First-principles data

## a-In–Ga–Zn–O with cation ratio In:Ga:Zn = 1:2:1, O atom (bonded to 2 In, 1 Ga and 1 Zn; to 1 In, 1 Ga and 1 Zn without the defect; 3.05 Å from the defect) at an O vacancy holding one H (charge -1; as H on metal; the missing O was bonded to 2 In and 1 Ga; nearest metals Zn at 1.6 Å, Ga at 1.7 Å, In at 2.3 Å, In at 2.5 Å and In at 3.7 Å)
DFT (r2SCAN) results
remark: such values missed their lab check; a learned potential made the glass; metals trap two of the electrons, and in HSE06 such forms are almost never as stable as charge +1
nuclear quadrupole coupling constant C_Q of ¹⁷O: 2.67 MHz
EFG asymmetry parameter η: 0.88

## Ti (P63/mmc), free-standing 0.44 nm diameter [0001] nanowire, 4 atoms per repeat
RPBE on rescaled r2SCAN geometries results
remark: a lower magnetic state may have been missed; another spin state competes
max. site magnetic moment: 0.53 Bohr magnetons
minimum atomic magnetic moment m_min (negative when opposite to the largest moment): 0.04 Bohr magnetons
net magnetic moment per 4-atom cell (sum of atomic moments): 1.63 Bohr magnetons